{"compound": "ordered AuBr0.5I0.5", "system": "2D slab", "method": "DFT (r2SCAN)", "remark": "doubtful", "CBM depth below vacuum [eV]": 2.85}
{"compound": "CdSe5Sn4(110)", "space_group": "I4/mmm, #139", "system": "11.8 Å film", "method": "DFT (PBEsol)", "CBM depth below vacuum [eV]": 4.02}
{"compound": "Sn2SSe3", "space_group": "Cm", "system": "sheet, 1 layer", "method": "TASK", "remark": "doubtful", "CBM depth below vacuum [eV]": 4.82}
{"compound": "ordered Cd0.5Zn0.5S0.75Te0.25(11-20)", "space_group": "R3m, #160", "system": "6.1 Å film", "method": "N12-SX", "CBM depth below vacuum [eV]": 3.29}
{"compound": "BiF4Li(001)", "space_group": "I4_1/a, #88", "system": "8.4 Å film", "method": "hybrid DFT (HSE06)", "CBM depth below vacuum [eV]": 2.79}
{"compound": "AuBa2P(11-20)", "space_group": "R-3m, #166", "system": "9.3 Å film", "method": "HSEsol+SOC", "CBM depth below vacuum [eV]": 2.47}
{"compound": "Cu2GeHgS3Se(010)", "space_group": "Cm, #8", "system": "7.8 Å film", "method": "HISS", "CBM depth below vacuum [eV]": 4.30}
{"compound": "ordered BaAgAs0.5Sb0.5(11-20)", "space_group": "P-6m2, #187", "system": "9.4 Å film", "method": "r2SCAN+D3(BJ)-ATM", "CBM depth below vacuum [eV]": 2.81}
{"compound": "barium azide(010)", "space_group": "P2_1/m, #11", "system": "4.3 Å film", "method": "DFT (r2SCAN)", "CBM depth below vacuum [eV]": 2.00}
{"compound": "ordered In0.2Al0.8As0.6Sb0.4(100)", "space_group": "Imm2, #44", "system": "8.4 Å film", "method": "hybrid DFT (HSE06)", "CBM depth below vacuum [eV]": 3.92}
{"compound": "BaCuSb(11-20)", "space_group": "P6_3/mmc, #194", "system": "9.1 Å film", "method": "DFT (r2SCAN)", "CBM depth below vacuum [eV]": 2.48}
{"compound": "Ba2HfOS3", "space_group": "Immm", "system": "(010) surface, 5.0 Å film", "method": "DFT (PBEsol)", "CBM depth below vacuum [eV]": 2.12}
{"compound": "Cd2SSe2Zn(11-20)", "space_group": "P3m1, #156", "system": "6.2 Å film", "method": "DFT (r2SCAN)", "CBM depth below vacuum [eV]": 3.87}
{"compound": "CdHRb2Sb(010)", "space_group": "P2_1/m, #11", "system": "7.1 Å film", "method": "r2SCAN+SOC", "CBM depth below vacuum [eV]": 1.61}
{"compound": "MgZnO2", "space_group": "P-4m2", "system": "(100) surface, 8.1 Å film", "method": "DFT (LDA)", "CBM depth below vacuum [eV]": 4.00}
{"compound": "AlCNSi(11-20)", "space_group": "P3m1, #156", "system": "9.3 Å film", "method": "DFT (r2SCAN)", "CBM depth below vacuum [eV]": 2.90}